{"compound": "neutral Mo atom interacting with a neutral I atom in vacuum", "system": "lowest electronic state found, relative to the separate atoms", "method": "scalar-relativistic Hartree-Fock", "remark": "not checked against measurements", "pair potential V(r) at r = 1.4 Å [eV]": 60.63, "pair potential V(r) at r = 1.5 Å [eV]": 41.38, "pair potential V(r) at r = 1.6 Å [eV]": 27.96, "pair potential V(r) at r = 1.8 Å [eV]": 12.17, "pair potential V(r) at r = 2 Å [eV]": 4.453, "pair potential V(r) at r = 2.2 Å [eV]": 0.718}
{"compound": "non-crystalline SiO₂ with 4.1 surface OH groups per square nanometer", "system": "reaction O-H* + Mo(C6H6)2 → O-Mo(C6H6)(C6H6·H)* at a full inhibitor layer of bis(dimethylamino)dimethylsilane (bound by SiMe2(NMe2)2 + H* → SiC4H12N* + C2H7N; 2.1 per nm²), 1.45 nm² cell", "method": "r2SCAN+rVV10", "remark": "not checked against measurements; a structure isn't fully relaxed; one patch of a glass that a learned potential made; the slab has a lower form", "energy of the transition state with respect to the separated reactants [eV]": 1.69, "inhibitor-induced shift in transition-state energy (inhibited minus uninhibited surface, each at its best site) [eV]": 1.69, "adsorbed-product state energy with respect to the isolated reactants [eV]": 0.99}